Calculated properties

Crystal, Symmetry, Method, Calculated direct band gap [eV]
MgCd5O6, No. 8, HSE06@PBE, 1.353